Simulation summary

| Formula | Symmetry | Method | Remark | Formation energy from the elements [eV per atom] |
|---|---|---|---|---|
| Ba<sub>2</sub>SrInO | #123 | r²SCAN | - | -1.4 |
| Nb<sub>4</sub>Pt | #166 | PET-OMat-S (machine-learned potential) | - | -0.2 |
| SrCaAuZn | #38 | PET-OMAD-S (machine-learned potential) | - | -0.5 |
| Mg<sub>2</sub>Zn<sub>2</sub>STe<sub>3</sub> | #25 | HSE06 | - | -0.9 |
| Mg6AlGa | P4/mmm | r²SCAN | - | 0.0 |
| BaSr3Zn2 | P4mm | LDA | - | -0.1 |
| Ga<sub>5</sub>N<sub>2</sub>PAs<sub>2</sub> | #8 | PET-OMat-S (machine-learned potential) | - | -0.2 |
| aluminum monotelluride | #225 | HSE06+D3(BJ) | doubtful: it includes the strain energy of another functional's geometry | -0.3 |
| TiGaAl<sub>2</sub> | #139 | r2SCAN-L | - | -0.4 |
| CaMgF<sub>4</sub> | #88 | r²SCAN | - | -4.0 |
| Zr<sub>4</sub>Ta<sub>4</sub>CuAu<sub>3</sub> | #107 | SOGGA | - | -0.3 |
| Cd3ZnTe2S2 | Pmm2 | HSE06 | - | -0.7 |
| K<sub>3</sub>TaS<sub>4</sub> | #215 | GGA-PBEsol | - | -1.2 |
| Mo<sub>3</sub>S<sub>3</sub>Se<sub>2</sub>Te | #156 | r²SCAN | doubtful: it includes the strain energy of another functional's geometry | -0.5 |
| Sr2ZnO3 | Immm | MACE-MPA-0 (machine-learned potential) | - | -2.3 |
| Li<sub>2</sub>Bi<sub>2</sub>O<sub>2</sub>SSe | #99 | RPA@r2SCAN | - | -1.2 |